At the r2SCAN+U level, strontium cobalt vanadate [I4₁cd, no. 110] shows a D_calc of 4.55 g cm⁻³ and a signed distance to the hull of all other phases (positive above) of -11 meV/atom.